At the r2SCAN-D4//ωB97X-D3(BJ) level, the gas-phase dissociative ionization e⁻ + AlCl3(NHMe2) → AlCl2(NHMe2)⁺ + Cl + 2 e⁻ (remark: not checked against measurements) shows a thermochemical threshold at 0 K of 11.26 eV.